First-principles data

HSE06 run on wurtzite InN (P63mc), Ti on In's site, charge +1 (remark: from a small supercell, whose images affect the defect strongly) finished: on-site force constant of Ti (softest direction) = 22.4 eV/Å², on-site force constant of Ti (intermediate direction) = 23.2 eV/Å², on-site force constant of Ti (stiffest direction) = 23.2 eV/Å²
RPBE run on rhombohedral germanium monotelluride (R3m, No. 160), polar rhombohedral structure, in biaxial tension in (0001), equal strains in the plane, free along its normal (remark: past the first instability in r2SCAN) finished: mean in-plane true stress (at 15% biaxial strain) = 7.08 GPa, mean in-plane true stress (at 16% biaxial strain) = 6.91 GPa
HISS run on near-interface H interstitial in Si₂N₂O/Si(001), 5.6 Å within the Si at interface 1, 2 Si bonding partners in the +1 state and 1 Si in the -1 state, E_F = VBM(Si), H₂ molecule as reference (remark: one site in one model; not checked against measurements) finished: formation energy (charge +1) = 0.61 eV, formation energy (charge 0) = 1.81 eV
r2SCAN+rVV10 run on B4 GaN with 2.08% P occupancy of the anion site, no external stress, supercell composition Ga₄₈PN₄₇ (remark: not checked against measurements) finished: longitudinal sound speed along c at open circuit = 8.12 km/s
r2SCAN+rVV10//rev-vdW-DF2 run on the reaction iPr-amd* → CH3CH(CH3)NC(CH3)N* + CH3CHCH3* on Al/Cu-terminated θ-CuAl2(101), iPr-amd: N,N'-diisopropylacetamidinate (remark: not checked against measurements) finished: reaction energy (each species adsorbed separately) = -0.65 eV
r2SCAN+rVV10 run on α-cristobalite SiO₂(101) surface with 4.9 single silanol groups/nm², reaction O-SiH3* + tBuOH → O-SiH2(OtBu)* + H2 (co-reactant's ligand exchange; following O-H* + SiH3(NiPr2) → O-SiH3* + HNiPr2; the grafted Si is bonded to one O of the surface), in-plane supercell area of 1.63 nm² finished: zero-point correction to the activation barrier (from the adsorbed state) = -0.13 eV, zero-point correction to the transition-state energy (relative to the separated reactants) = -0.11 eV, zero-point correction to the adsorption energy before reaction = 0.02 eV, zero-point correction to the reaction energy (from the separated reactants to the separated products) = -0.20 eV
DD-PBE0 on HSE06 geometries run on anatase TiO2 (I41/amd), vanadium (V, which isn't a vacancy) on Ti's site, charge -1, spin 1, about C2v symmetry, nucleus: O with 3 Ti at 1.90 to 2.01 Å, 4.28 Å from the atom with the most spin, mean of 2 alike finished: isotropic ¹⁷O hyperfine coupling a = -0.67 MHz, axial ¹⁷O hyperfine coupling b (A∥ = a + 2b) = 0.11 MHz, quadrupole coupling eQVzz/h of ¹⁷O = -1.04 MHz, net spin on the atom (in its Voronoi cell) = 0.001 electrons
r2SCAN+rVV10 run on amorphous Si2N2O with 1.7 NH2, 3.4 OH and 3.4 NH per nm², etch step (*N)(*O)2Si(NH2) + HCl(g) → (*N)(*O)2SiCl + NH3(g) (HCl replacing NH2), at the Si that starts bonded to O at 1.63, O at 1.64, N at 1.71 and N at 1.72 Å, whose 1.71 Å bond breaks, 1.18 nm² cell (remark: one patch of a glass that a learned potential made; one site of one small amorphous model; the saddle covers only a later part of the step; the surface is metastable, as it has a lower form) finished: Si-Cl distance at the transition state (a bond that the reaction forms) = 2.26 Å, N-H distance at the transition state (a bond that the reaction forms) = 1.02 Å, Cl-H distance at the transition state (a bond that the reaction breaks) = 2.90 Å, Si-N distance at the transition state (a bond that the reaction breaks) = 2.09 Å
LAK ΔSCF on r2SCAN geometries run on amorphous oxide of In and Zn in the atomic ratio 5:1, nearest metal to an H on metal at an O vacancy holding one H (charge +1) (remark: not checked against measurements; a learned potential made the glass; without the cell's charged background, about 0.2 eV higher per unit of positive charge; some sites include a lasting rearrangement of the glass) finished: core-level In 3d binding-energy shift (relative to its element's mean in the defect-free film, mean over 14 sites where that is In) = 0.24 eV, core-level In 3d binding-energy shift (relative to its element's mean in the defect-free film, lowest of 14 sites where that is In) = -0.28 eV, core-level In 3d binding-energy shift (relative to its element's mean in the defect-free film, highest of 14 sites where that is In) = 0.45 eV, core-level In 3d binding-energy shift (relative to its element's mean in the defect-free film, mean over the 7 sites where it's bonded to 4 O and 1 H) = 0.34 eV, core-level In 3d binding-energy shift (relative to its element's mean in the defect-free film, mean over the 6 sites where it's bonded to 5 O and 1 H) = 0.09 eV, core-level Zn 2p binding-energy shift (relative to its element's mean in the defect-free film, mean over 7 sites where that is Zn) = 0.44 eV
r²SCAN run on C/O co-substituted wurtzite-type Al₀.₆₇Sc₀.₃₃N with anion fractions x_C = 2.08% and x_O = 2.08%, stress-free, one Al₃₂Sc₁₆CN₄₆O SQS, homogeneous ferroelectric reversal along the path through the layered-hexagonal nonpolar reference (remark: not checked against measurements) finished: switching barrier = 92.2 meV per formula unit, energy of the reversed state relative to the start, with the dopants left in place = 9.8 meV per formula unit, spontaneous polarization (half the charge switched along c) = 108.0 μC/cm²
DD-r2SCAN run on 4H-silicon carbide, complex formed by a vacancy on the carbon sublattice and vanadium on the silicon site, lowest-energy configuration for each charge state (remark: the spin is unsure; not checked against measurements) finished: transition level above valence band (+1/0) = 1.67 eV, pressure coefficient of the transition level's height above the valence band (+1/0) = -5 meV/GPa, pressure coefficient of the transition level's depth below the conduction band (+1/0) = 8 meV/GPa
PBEsol run on 2×1-reconstructed (100) face of silicon with one hydrogen atom chemisorbed on every dimer atom, band of the bend of CH bonded to two C and Hf (mixed with the rock of CH3 bonded to N; the 3rd highest in wavenumber of 6 such; 2 modes per cell) at the reacting site after the step Si-H* + HfCp(NMe2)3 → Si-Hf(C5H5)(NMe2)2* + HNMe2, in-plane cell area of 1.2 nm² (remark: not checked against measurements; the product may have lower forms) finished: infrared intensity (per cell, field normal to the surface) = 0.4 km/mol